MgInAlO$_{4}$ (R3m) was studied in r²SCAN0, where its calculated E$_{g}$ (direct) equals 5.657 eV.
Within r²SCAN+D3(BJ), ordered WS$_{0.75}$Te$_{1.25}$ (Pm) (+1% uniaxial strain along [010]) is found to have a N(E) within ~0.4 eV of E$_{F}$ of 0.226 states/eV per atom, an energy relative to the unstrained structure of 1.128 meV/atom and a uniaxial stress (tension positive) of 1.463 GPa.